DFT results

When Fe6InGaB (P-6, hexagonal) is calculated with HISS, the computed E_gap is 0.00 eV. When a (11-20)-oriented Pt2AgCu4 surface (R3m, rhombohedral) (d_slab = 4.0 Å) is calculated with r2SCAN+D3(BJ), the computed E_gap is 0.00 eV. We ran HSE06 on a (100)-oriented Sc5GeSe5 surface (C2/m, monoclinic) (d_slab = 5.7 Å) and found that its computed E_gap is 0.00 eV. When a (111)-oriented Rb2ZrBr6 surface (Fm-3m, cubic) (d_slab = 6.1 Å) is calculated with GW (G₀W₀@r2SCAN), the computed E_gap is 6.21 eV.